First-principles data

TaSc<sub>2</sub>FeS<sub>6</sub> (Cmc2<sub>1</sub>, #36) was studied in r2SCAN+rVV10, where its D<sub>calc</sub> equals 4.43 g/cm3, its signed distance to the hull of all other phases (positive above) equals 70 meV atom⁻¹ and its E<sub>coh</sub> per atom equals 5.54 eV atom⁻¹.